r2SCAN+U predicts that crichtonite-type Ti18Mn3BaO38 has a shear modulus of 84 GPa and a Young's modulus of elasticity of 218 GPa.
DFT (r2SCAN) predicts that Nb4Hf2Ba4O13 [No. 139] has a shear modulus of 91 GPa and a Young's modulus of elasticity of 230 GPa.